amorphous SiO2 surface with 4.1 OH groups per nm², band of the O-H stretch of OH bonded to Si (2 modes per cell) at the reacting site before the step O-H* + SiMe3Cl → O-SiMe2Cl* + CH4, computational cell 1.5 nm² in area by r²SCAN+rVV10 (remark: one small patch, and a learned potential made the glass) → mean length of the stretching bonds 0.959 Å, Cartesian force constant between the bond's two atoms (along the bond) 50.8 eV/Å²